First-principles data

formula	case	functional	remark	result
the reaction Ru(CH2CHCHCH2)(PhEt)* + O* → Ru(CH2CHCHCH)(PhEt)* + OH* on Ru(10-11)	PhEt: ethylbenzene	harmonic transition-state theory on r2SCAN+rVV10//rev-vdW-DF2	the same calculation in rev-vdW-DF2 missed its lab check on barriers; an adsorbate's ring lies on the surface, and has nearly left its metal	200 °C forward rate constant per site at unit coverages, log10(k/s⁻¹) -3.2; 300 °C forward rate constant per site at unit coverages, log10(k/s⁻¹) -0.3; 400 °C forward rate constant per site at unit coverages, log10(k/s⁻¹) 1.8
reaction Rh(CH2CHCHCH2)(Cp)* → Rh(CH2CHCCH2)(Cp)* + H* on Rh(211) precovered with 7.9 O per nm²	1.78 nm² cell	harmonic transition-state theory on RPBE//rev-vdW-DF2	the surface itself rearranges; the layer rearranges into a higher form than its reference, and a lower one may exist; may be too fast, as any rise to the separated fragments isn't counted; the reactant is unbound in this method, so this means little	base-10 logarithm of the forward reaction rate constant in s⁻¹ at 200 °C 7.9; base-10 logarithm of the forward reaction rate constant in s⁻¹ at 300 °C 9.0; base-10 logarithm of the forward reaction rate constant in s⁻¹ at 400 °C 9.7